{"compound": "MoN", "space_group": "Pnma", "system": "Ar trapped at a vacancy of N, Ar next to 6 Mo and 8 N", "method": "r²SCAN+rVV10 on rescaled r²SCAN geometries", "remark": "not checked against measurements; the small cell strains the interstitial, raising its energy", "interstitial Ar–vacancy binding energy without zero-point correction (positive = attractive) [eV]": 4.22, "vacancy trap binding energy for the argon interstitial (attraction positive, r2SCAN ZPVE included) [eV]": 4.21}
{"compound": "orthorhombic titanium silicide (TiSi2)", "space_group": "Fddd, No. 70", "system": "bound Ar–vacancy pair, with the vacancy on the Si site,, 5 Ti and 9 Si around the argon atom", "method": "r²SCAN", "remark": "not checked against measurements; the small cell strains the interstitial, raising its energy", "interstitial Ar–vacancy binding energy without zero-point correction (positive = attractive) [eV]": 4.59, "ZPE-corrected binding energy of interstitial argon to the vacancy (positive for attraction) [eV]": 4.59}